Simulation summary

Calculations on W4Se7Te (space group Cm) (+1.6% uniaxial strain along [010]) with PET-OMat-S+D3(BJ) (machine-learned potential) yield an average volume per atom of 20.8 Å3/atom.

With MEAM (force field), we obtain for MnNi₄ intermetallic (space group I4/mmm, No. 139) a C44 of 100.7 GPa, a ν (Hill average) of 0.307, a longitudinal wave speed cL in a polycrystal of 5.703 km s⁻¹, a transverse elastic wave velocity in the polycrystal of 3.012 km s⁻¹ and a Debye temperature (elastic) of 447.8 K.

Calculations on In₃As₂Sb (space group Imm2, No. 44) with DFT (PBEsol) yield a heat of formation of -0.15 eV atom⁻¹.

With DFT (PBEsol), we obtain for CaSc₂HfO₆ (calcium scandium hafnium oxide) (space group P4/mmm, No. 123) an average volume per atom of 12.2 Å3/atom.